Computed values

| Crystal | Case | Theory | Remark | Result |
|---|---|---|---|---|
| amorphous SiO$_2$ with 4.1 OH/nm² | reaction C4H12NOSi* + H* → C4H13NOSi at a full inhibitor layer of bis(dimethylamino)dimethylsilane (bound by SiMe2(NMe2)2 + H* → SiC4H12N* + C2H7N; 2.1 per nm²), 1.45 nm² cell | ωB97M-V//r²SCAN+rVV10 | r2SCAN+rVV10 missed its lab check on layers' densities and losses; one patch of a glass that a learned potential made; the adsorbed product is no minimum; the slab has a lower form | reaction energy to the adsorbed products 1.87 eV; energy required to desorb the gaseous product 0.71 eV |
| TaI* + * → Ta* + I* on Al-terminated Al$_3$Ta(110), with * a surface site | - | r²SCAN+rVV10//rev-vdW-DF2 | this method puts whole depositions too far uphill | reaction energy with each species adsorbed separately 0.79 eV |
| surface decomposition of CH$_3$CH$_2$CH$_2$CH* to CH$_3$CH$_2$CH$_2$C* + H* on the Si termination of NbSi$_2$(10-12) | - | optB88-vdW//rev-vdW-DF2 | not checked against measurements | reaction energy with each species adsorbed separately -0.20 eV |
| bare W(110) | reaction Hf(OiPr)4 → C12H27HfO4* + H* (by C-H scission; Hf(OiPr)4 = tetraisopropoxohafnium) at a full inhibitor layer of aniline (bound by aniline → C6H6N* + ½ H2; 2.0 per nm²), 1.48 nm² cell | r²SCAN+rVV10 | not checked against measurements; no path to this product was searched | energy of the adsorbed products relative to the separated reactants -2.18 eV |
| cyclo[C(CH$_2$CH$_3$)CH$_2$CH$_2$CH$_2$CH$_2$]* -> cyclo[C(CH$_2$CH$_3$)CH$_2$CH$_2$CH$_2$CH]* + H* on Al-terminated RuAl(100) | - | r²SCAN+rVV10//rev-vdW-DF2 | not checked against measurements | reaction energy with each species adsorbed separately 0.45 eV |
| amorphous Al$_2$O$_3$ with 7.2 OH/nm² | reaction O-H* + Hf(NMe2)4 → O-Hf(NMe2)3* + HNMe2 (Hf(NMe2)4 = tetrakis(dimethylamido)hafnium) at a full inhibitor layer of ethanol (bound by EtOH + OH* → C2H5O* + H2O; 5.4 per nm²), 1.11 nm² cell | optB88-vdW//r²SCAN+rVV10 | not checked against measurements; a surface atom is drawn up, over an unknown barrier; one patch of a glass that a learned potential made; the slab has a lower form | energy of the adsorbed products relative to the separated reactants -0.58 eV; reaction energy from the separated reactants to the separated products -0.20 eV |
| pristine Ru(0001) | reaction nPrCOOH → C4H7O2* + H* (by O-H scission; nPrCOOH = butanoic acid), 1.01 nm² cell | rev-vdW-DF2//r²SCAN+rVV10 | not checked against measurements | reaction energy to the adsorbed products relative to the separated reactants (annealed surface) -2.03 eV |
| dissociation of cyclo[C(CCH$_2$)CHCHCHCH]* into cyclo[C(CCH$_2$)CCHCHCH]* and H* on the Ru/Si-terminated (110) slab of CsCl-type RuSi | - | RPBE//rev-vdW-DF2 | not checked against measurements | reaction energy with each species adsorbed separately -0.15 eV |
| SiHF$_2$(a) → SiF$_2$(a) + H(a) on the Ir(211) facet | - | rev-vdW-DF2 | not checked against measurements | reaction energy with each species adsorbed separately -1.35 eV |
| a-HfSiO$_4$ | reaction Hf-O + H2 → Hf-H + H-O of one molecule with one Hf-O bond, lowest found in a search over such bonds | r²SCAN on r²SCAN+rVV10 geometries | the same calculation in r2SCAN+rVV10 missed its lab check on reaction energies; a learned potential made the glass; the search is unsure in glasses with a metal; the attacked bond doesn't fully break | ΔE$_{rxn}$ (vs. free molecule + empty glass, negative = favourable) 0.28 eV |
| reaction Mo((CH3)3CN)2(N(CH3)2)2* → Mo((CH3)3CN)2(N(CH3)2)* + N(CH3)2* on Mo/N-terminated β-Mo2N(001) | - | optB88-vdW//rev-vdW-DF2 | this method puts whole depositions too far uphill; the program warned about an electronic state | reaction energy with each species adsorbed separately -0.10 eV |
| Al–ligand bond scission in adsorbed Al(CH$_3$CH(CH$_2$)CH$_3$)3Br yielding surface-bound Al(CH$_3$CH(CH$_2$)CH$_3$)2Br and CH$_3$CH(CH$_2$)CH$_3$ fragments on Al/Sc-terminated Al$_3$Sc(111) | - | RPBE//rev-vdW-DF2 | this method puts whole depositions too far uphill | reaction energy with each species adsorbed separately -0.62 eV |
| pristine Mo(110) | reaction [C4H7O]* + HfCl4 → Cl* + [C4H7O]HfCl3* at a full inhibitor layer of butanal (bound by butanal → C4H7O* + ½ H2; 5.9 per nm²), 1.54 nm² cell | rev-vdW-DF2//r²SCAN+rVV10 | not checked against measurements | energy of the adsorbed products relative to the separated reactants 0.45 eV |
| formation of cyclo[CH(O)CH$_2$CHCHCHCHCH$_2$CH]* and H* from cyclo[CH(O)CH$_2$CHCHCHCH$_2$CH$_2$CH]* on the Cu(111) facet | - | rev-vdW-DF2 | not checked against measurements | reaction energy with each species adsorbed separately 0.13 eV |
| surface decomposition of SiCl$_3$* to SiCl$_2$* + Cl* on the Si termination of Mo$_3$Si(110) | - | RPBE//rev-vdW-DF2 | not checked against measurements | reaction energy with each species adsorbed separately 0.15 eV |
| pristine Co(0001) | reaction MoCp2H2 → MoH(C5H5)2* + H* (MoCp2H2 = bis(cyclopentadienyl)dihydridomolybdenum), 0.84 nm² cell | r²SCAN+rVV10 | not checked against measurements | reaction energy to the adsorbed products relative to the separated reactants (annealed surface) -2.10 eV |